Simulation summary

| compound | space group | theory | cell volume per atom [A^3/atom] |
|---|---|---|---|
| Ag2CuIn | P3m1 | DFT-PBEsol | 16.9 |